DFT results

DFT-r2SCAN run on GdNi2Ir3 (P6/mmm) finished: formation energy = -0.43 eV per atom
r²SCAN+rVV10 run on tetragonal CsPb2Br5 finished: formation energy = -1.34 eV per atom
DFT-r2SCAN run on Mg5Ga2Sn (I4/mcm) finished: formation energy = -0.14 eV per atom
r²SCAN+U run on Cs2VF6 (Immm) finished: formation energy = -3.18 eV per atom
DFT-r2SCAN run on Ba2CaAg3Sn4 (P-4m2) finished: formation energy = -0.46 eV per atom
DFT-r2SCAN run on Ta3V2Mo (Cmmm) finished: formation energy = -0.08 eV per atom
DFT-r2SCAN run on Y5Mo2C7 (Cmmm) finished: formation energy = -0.47 eV per atom
r²SCAN+rVV10 run on Rb2NaGaBi2 (Ibam) finished: formation energy = -0.47 eV per atom
r²SCAN+U run on Rb8Ni3O8 (C2/m) finished: formation energy = -1.25 eV per atom
r²SCAN+rVV10 run on YPSe4 (P2_1/c) finished: formation energy = -0.99 eV per atom
DFT-r2SCAN run on Y2Sc6Zr (P-62m) finished: formation energy = 0.08 eV per atom
DFT-r2SCAN run on Sc3Ag4Al4 (Immm) finished: formation energy = -0.35 eV per atom
r²SCAN+rVV10 run on Ag2In2TeS3 (C2) finished: formation energy = -0.48 eV per atom
r²SCAN+rVV10 run on Sr2CaSnTe4 (P2/m) finished: formation energy = -1.54 eV per atom
r²SCAN+U run on K4CuMg3F12 (I4/mmm) finished: formation energy = -3.29 eV per atom
r²SCAN+rVV10 run on C4H12Cu3N20 (P-1) finished: formation energy = 0.22 eV per atom
DFT-r2SCAN run on Bi2PdNpO8 (C2/m) finished: formation energy = -1.56 eV per atom
DFT-r2SCAN run on SrLa5N6 (C2/m) finished: formation energy = -1.34 eV per atom
DFT-r2SCAN run on Mn2Co3Zn (Cmmm) finished: formation energy = -0.05 eV per atom
DFT-r2SCAN run on CrRh2Pd (P4/mmm) finished: formation energy = -0.09 eV per atom
DFT-r2SCAN run on SrPd4B (Pnma) finished: formation energy = -0.56 eV per atom
r²SCAN+U run on CrP4O12 (C2/c) finished: formation energy = -2.24 eV per atom
DFT-r2SCAN run on SrNi4B4 (P42/n) finished: formation energy = -0.28 eV per atom
r²SCAN+rVV10 run on C28H24CoN18 (P-1) finished: formation energy = 0.06 eV per atom